- NiSc$_{6}$Zn$_{5}$ (Cmmm, #65), (010)-oriented surface, film thickness 13.9 Å: HISS (remark: doubtful: it includes the strain energy of another functional's geometry) surface energy 1.49 J/m²
- NV$_{3}$Zn$_{2}$ (P4$_{1}$32, #213), (001)-oriented surface, film thickness 4.9 Å: AM05 (remark: doubtful: it includes the strain energy of another functional's geometry) surface energy 3.28 J/m²
- Ir$_{2}$RuW$_{3}$ (P4/mmm, #123), (101)-oriented surface, film thickness 5.4 Å: hybrid DFT (HSE06) (remark: doubtful: it includes the strain energy of another functional's geometry) surface energy 3.26 J/m²
- Pt$_{2}$Rh (I4$_{1}$/amd, #141), (001)-oriented surface, film thickness 17.4 Å: r2SCAN+rVV10 (remark: doubtful: it includes the strain energy of another functional's geometry) surface energy 2.76 J/m²
- Sr2AlO4 (I4/mmm), (001) surface, 18.7 Å film: MACE-MPA-0 (machine-learned potential) surface energy 0.62 J/m²
- CNb$_{2}$S MAX phase (P6$_{3}$/mmc, #194), (11-20)-oriented surface, film thickness 4.9 Å: DFT-PBEsol surface energy 2.10 J/m²
- L12 Rh$_{3}$Sc, (311)-oriented surface, film thickness 5.8 Å: HISS (remark: doubtful: it includes the strain energy of another functional's geometry) surface energy 2.37 J/m²
- ordered InP$_{0.4}$As$_{0.6}$ (C2, #5), (100)-oriented surface, film thickness 19.0 Å: hybrid DFT (HSE06) surface energy 0.88 J/m²
- CO$_{3}$Tl$_{2}$ (C2/m, #12), (001)-oriented surface, film thickness 6.4 Å: hybrid DFT (HSE06) surface energy 0.10 J/m²
- BaO$_{6}$PtTe (P312, #149), (11-20)-oriented surface, film thickness 10.5 Å: optPBE-vdW (remark: doubtful: it includes the strain energy of another functional's geometry) surface energy 1.41 J/m²
- NSnTi$_{2}$ (P6$_{3}$/mmc, #194), (11-20)-oriented surface, film thickness 6.3 Å: hybrid DFT (HSE06) (remark: doubtful: it includes the strain energy of another functional's geometry) surface energy 1.58 J/m²
- AlNi$_{2}$V (P4/mmm, #123), (110)-oriented surface, film thickness 9.3 Å: DFT (r2SCAN) (remark: doubtful: it includes the strain energy of another functional's geometry) surface energy 2.17 J/m²